Simulation summary

formula; symmetry; system; method; remark; result
MoOCl4(ads) → MoOCl3(ads) + Cl(ads) on Mo(110) at an O precoverage of 10.7 nm⁻²; -; surface cell area 1.12 nm²; RPBE//rev-vdW-DF2; "the layer rearranges into a higher form than its reference, and a lower one may exist; an adsorbed state may be short-lived; it may split as it lands; a ligand has nearly left the adsorbed molecule; the layer has a lower arrangement that the search missed; the barrier may be far too high, as the path may not begin at the reactant's lowest pose; a lower path, on which other bonds change too, may exist"; reverse reaction barrier with respect to separately adsorbed products 1.84 eV
diffusion of scandium in bulk aluminum; -; -; r2SCAN meta-GGA; this method missed its lab check; Q (formation + migration) 1.64 eV
amorphous InGaZnO_x (In/Ga/Zn molar ratio 5/1/6); -; "H atom (of a hydroxyl; nearest O at 0.988 and 1.74 Å; its O has In at 2.14 Å (which has 6 O), In at 2.40 Å (5 O)) at an O vacancy holding two H (charge +2; as one H on metal and a hydroxyl; the missing O was bonded to 2 In and 1 Ga; nearest metals Ga at 1.8 Å, In at 2.3 Å, In at 2.4 Å, Zn at 3.4 Å and Zn at 3.7 Å)"; r2SCAN meta-GGA; "such values missed their lab check, which had only other elements; a learned potential made the glass"; "C_Q(²H) 0.221 MHz; quadrupolar asymmetry parameter ηQ 0.07"
TaN(001)/a-HfO2/TaN(001) MIM structure with 4.8 added oxygen atoms per nm²; -; "Si on Hf's site (3.0 Å into the amorphous HfO2 from the electrode's outer plane; nearest its centre are Si at 0.0 Å, O at 1.6 Å and O at 1.6 Å) in a stack"; PBEsol on r2SCAN geometries; "atoms' shifts narrowly missed their lab check; one small model of the interface; the stack has a lower, rebuilt form; includes a wider rearrangement of the stack"; "initial-state shift in the 4f binding energy of one tantalum atom caused by the defect centered 3.3 Å away 0.02 eV; initial-state shift in the 1s binding energy of one oxygen atom caused by the defect centered 3.4 Å away -0.35 eV; initial-state shift in the 4f binding energy of one tantalum atom caused by the defect centered 3.5 Å away 0.08 eV; initial-state shift in the 4f binding energy of one hafnium atom caused by the defect centered 3.5 Å away 0.66 eV; defect-induced O 1s XPS binding energy shift in the initial-state approximation for the one atom of the lower-valued of 2 types located 3.6 Å from the center of the defect -0.41 eV; change in O 1s binding energy on introducing the defect (initial-state model, single atom, higher in value of 2 kinds of site 3.6 Å from the defect centre) -0.04 eV"
amorphous Ga-Zn oxide (Ga:Zn = 1:5); -; "O atom (bonded to 1 Ga and 2 Zn; to 2 Ga and 2 Zn without the defect; 2.33 Å from the defect) at an O vacancy holding one H (charge -1; as H on metal; the missing O was bonded to 1 Ga and 3 Zn; nearest metals Ga at 1.6 Å, Zn at 1.7 Å, Zn at 2.1 Å, Zn at 2.2 Å and Zn at 3.0 Å)"; LAK on r2SCAN geometries; "such values missed their lab check; a learned potential made the glass; it may ionize in a larger cell; metals trap two of the electrons, and in HSE06 such forms are almost never as stable as charge +1"; NQCC C_Q for ¹⁷O 2.93 MHz
an O vacancy with added F near the interface of amorphous La2O3 on amorphous SiO2; -; 1.8 Å into the amorphous La2O3 from interface 1; HSE06 hybrid DFT; one site in one model; "net spin magnetic moment in charge state +2 1 Bohr magnetons; d_min of the F atom (bond to La, q = +2) 2.408 angstrom; partial charge of the fluorine atom from intrinsic atomic orbitals, charge state +2 -0.51 e; max. Hirshfeld spin per atom (O, q = +2) 0.48 Bohr magnetons"
amorphous HfO2 bearing F, in a rearranged configuration; -; recoil ejection of F from the surface, single trajectory, topmost F bonded to 1 surface Hf atom and given 7.929 eV of kinetic energy along the outward normal, 1.19 nm² supercell, T = 0 K; r2SCAN molecular dynamics; "the fragment may still share charge with the slab where its flight was stopped; a learned potential made the glass"; "atomic-sphere-projected spin magnetic moment of the fluorine at 6.23 fs into the trajectory 0.00 Bohr magnetons; atomic-sphere-projected spin magnetic moment of the fluorine at 13.47 fs into the trajectory 0.00 Bohr magnetons; atomic-sphere-projected spin magnetic moment of the fluorine at 20.51 fs into the trajectory 0.00 Bohr magnetons; atomic-sphere-projected spin magnetic moment of the fluorine at 30.24 fs into the trajectory 0.00 Bohr magnetons; atomic-sphere-projected spin magnetic moment of the fluorine at 41.34 fs into the trajectory 0.30 Bohr magnetons; atomic-sphere-projected spin magnetic moment of the fluorine at 51.42 fs into the trajectory 0.36 Bohr magnetons"
diamond cubic Si; Fd-3m; interstitial Ru, neutral, 2 unpaired electrons; r2SCAN + T-matrix and Boltzmann transport; "this method missed its lab check; leaves out scattering by the defect's spin or reorientation"; "lattice thermal conductivity (LTC) with 1 × 10^17 defects/cm^3 at T = 300 K 164 W/(m·K); lattice thermal conductivity (LTC) with 1 × 10^18 defects/cm^3 at T = 300 K 158 W/(m·K); kL (300 K, defect conc. 1e19 cm⁻³) 128 W/(m·K); lattice thermal conductivity at 300 K for a defect concentration of 1 × 10²⁰ cm⁻³ 68.3 W/(m·K)"
alpha-Al2O3; No. 167; zirconium-for-aluminum substitution, charge state q = 0, spin S = 1/2, defect density 1×10²⁰ cm⁻³; HSE06 (partly with r2SCAN force constants) + T-matrix and Boltzmann transport; "the same calculation in r2SCAN missed its lab check; leaves out scattering by the defect's spin or reorientation"; "average defect scattering rate of 2 THz phonons from the force-constant difference alone 1.4 ns⁻¹; average defect scattering rate of 3 THz phonons from the force-constant difference alone 8.3 ns⁻¹; average defect scattering rate of 4 THz phonons from the force-constant difference alone 32 ns⁻¹; average defect scattering rate of 6 THz phonons from the force-constant difference alone 170 ns⁻¹; average defect scattering rate of 8 THz phonons from the force-constant difference alone 140 ns⁻¹; average defect scattering rate of 12 THz phonons from the force-constant difference alone 140 ns⁻¹"
In diffusion in bulk fcc Ir; -; -; GGA-PBEsol; the same calculation in r2SCAN missed its lab check; migration barrier of the In_Ir–V_Ir complex 2.76 eV
SiC; F-43m; in shear on (110) along [1-10], other stresses relaxed; GGA-PBEsol; "not checked against measurements; another distortion may set in much earlier"; γ_eng at τ_peak 49 %
TiO2-ended tetragonal SrTiO3(001) after HF adsorption at 0.8 per nm² on the bare surface; -; reaction HF(g) → HF(surface, split or whole), 1.21 nm² surface cell; HSE06//r2SCAN+rVV10; not checked against measurements; avg. reaction energy, zero to current coverage -1.93 eV